Within ωB97M-V//ωB97X-D3(BJ), gaseous PtO(OH)2 (name: dihydroxooxoplatinum) is found to have a Pt 5d character of the added electron's orbital in the geometry-optimised anion of 40 %, an O 2p character of the added electron's orbital in the geometry-optimised anion of 31 %, a Pt 6s character of the added electron's orbital in the geometry-optimised anion of 24 % and a r<sub>rms</sub> of the extra electron's orbital in the relaxed anion of 1.6 angstrom.

Within ωB97M-V//ωB97X-D3(BJ), gaseous PtF5 (name: platinum pentafluoride) is found to have a Pt 5d character of the added electron's orbital in the geometry-optimised anion of 52 %, a F 2p character of the added electron's orbital in the geometry-optimised anion of 46 % and a r<sub>rms</sub> of the extra electron's orbital in the relaxed anion of 1.5 angstrom.